Simulation summary

At the r2SCAN level, Ca<sub>4</sub>ZrNb<sub>3</sub>N<sub>8</sub> in R-3m shows a resistivity × MFP, worst axis of 22.9 ×10⁻¹⁶ Ω m².
At the r2SCAN level, LaNiSb in P6<sub>3</sub>/mmc shows a spectral position of the reflectivity minimum of 470 nm and a reflectance R(λ<sub>dip</sub>) of 33 %.